{"formula": "CdHg2STe2", "sg": "Imm2", "case": "Sb-on-Hg substitution (next to 4 Te), site fraction 1/10", "xc": "HSE06", "remark": "doubtful: it includes the strain energy of another functional's geometry", "substitution energy [eV]": 2.07}
{"formula": "Ce2SeF4", "sg": "R-3m", "xc": "HSE06", "largest atomic spin magnetic moment [Bohr magnetons]": 0.921}